Q: What does LDA give for the (010) surface of YZrSe3 [P21/m] (5.7 Å film)?
A: The near-Fermi-level density of states (DOS, window half-width ≈ 0.2 eV) is 0.596 states/eV per atom.

Q: What does HSE06 give for a (001)-oriented surface of In1 Zn5 Zr6 [Immm] (19.6 Å thick film)?
A: The near-Fermi-level density of states (DOS, window half-width ≈ 0.2 eV) is 0.567 states/eV per atom.

Task: estimate the r2SCAN+SOC result for a (0001)-oriented surface of Rh3 Ta1 [P6₃/mmc] (8.8 Å thick film).
Answer: near-Fermi-level density of states (DOS, window half-width ≈ 0.2 eV) 1.180 states/eV per atom

Q: What does r2SCAN+rVV10 give for O6 Pd1 Pt1 Sr1 [P312]?
A: The near-Fermi-level density of states (DOS, window half-width ≈ 0.2 eV) is 1.035 states/eV per atom.

Q: What does PBEsol give for a (101̄0)-oriented film of Ag1 Lu1 Sn1 (t ≈ 8 Å, outermost Ag atoms replaced with Au)?
A: The near-Fermi-level density of states (DOS, window half-width ≈ 0.2 eV) is 0.682 states/eV per atom.

Task: estimate the WC result for a (001)-oriented surface of Mo4 Ta1 Ti2 W2 [C2/m] (20.1 Å thick film).
Answer: near-Fermi-level density of states (DOS, window half-width ≈ 0.2 eV) 0.828 states/eV per atom

Q: What does PBEsol give for a (100)-oriented surface of N1 Ti1 V1 [P2₁/c] (10.0 Å thick film)?
A: The near-Fermi-level density of states (DOS, window half-width ≈ 0.2 eV) is 0.775 states/eV per atom.

Task: estimate the PBEsol result for Ta3B2 [P4/mbm].
Answer: near-Fermi-level density of states (DOS, window half-width ≈ 0.2 eV) 0.269 states/eV per atom